Task: estimate the HSE06+D3(BJ) result for Au3AgTeSe (Cm, no. 8) (remark: doubtful: it includes the strain energy of another functional's geometry).
Answer: alloy formation enthalpy from the P4mm parent compounds Ag4TeSe and Au4TeSe -17.07 meV per atom

Q: What does rVV10 give for Ag3AuTeSe (Cm) (remark: doubtful: the cell and its end members may not have kept one structure)?
A: The alloy formation enthalpy from the P4mm parent compounds Ag4TeSe and Au4TeSe is -14.73 meV per atom.

Task: estimate the HSE06+D3(BJ) result for Au2Ag2TeSe (Cmm2, no. 35) (remark: doubtful: it includes the strain energy of another functional's geometry).
Answer: alloy formation enthalpy from the P4mm parent compounds Ag4TeSe and Au4TeSe -32.99 meV per atom